First-principles data

When the reaction N2H4* → 2 NH2* on Rh(111) precovered with 1.9 (EtCp) per nm² (1.57 nm² cell) is calculated with RPBE//rev-vdW-DF2 (remark: the clean surface's cell may differ in width), the coverage-induced shift of the transition-state energy from its clean-surface value, both relative to the gas phase is 0.54 eV.
When SiMe3(OMe) adsorbed on bare monoclinic ZrO2(-111) (coverage 0.75 per nm², intact) is calculated with rev-vdW-DF2//r2SCAN+rVV10 (remark: not checked against measurements; at best metastable, as a reacted form is lower in r2SCAN+rVV10), the adsorption energy, defined as E(adsorbate/surface) − E(surface) − E(free adsorbate) is -1.09 eV.
We ran RPBE//r2SCAN+rVV10 on the etch step (*GeI)(*Si)2SiI → (*Si)2SiI2 + *Ge (I moving from its neighbour; once the site has reacted with 1 I2) on bare Si0.5Ge0.5(100) with buckled dimers (p(2×2)) (1.22 nm² slab model) (remark: not checked against measurements; one random arrangement of the alloy; other bonds change too) and found that its reaction energy (to the product, at the best site found) is 2.82 eV.
We ran HISS on a regular Si-Si bond with added OH near the interface of Si4O5N2 on Si(001) (1.0 Å from interface 1 on the Si side) (remark: one site in one model; shallow levels aren't counted; a lower structure may be missing; the defect moves or rebonds away from this site) and found that its stable charge state at the Si VBM is 1 e and its thermodynamically stable charge state for EF at the Si CBM is -1 e.